r2SCAN meta-GGA predicts that ZrTiS4 in P-1 has an avg. distance from Zr to its 7 NNs of 2.608 angstrom.
PET-OMat-S (machine-learned potential) predicts that Mo2BSn in P63/mmc has a volume per atom of 15 Å^3/atom.